We ran r2SCAN+rVV10 on an unsupported (111) nanosheet comprising 6 cationic layers of orthorhombic Pca21-ZrO<sub>2</sub> (polar axis c, with 1 × (OH⁻ added on the positive face and H⁺ added on the negative face), doped with 1 Sr for Zr and 1 O vacancy per 46 Å² cell, dopants in the outermost cation layer at the polarization's positive face) (remark: not checked against measurements; includes a lasting rearrangement of the host) and found that its solution energy relative to rock-salt SrO and monoclinic ZrO<sub>2</sub> is -1.715 eV per Sr.